Simulation summary

PBEsol run on tetragonal As2B5PSb2 (I-4m2, No. 119) finished: mean electron effective mass = 0.35 electron masses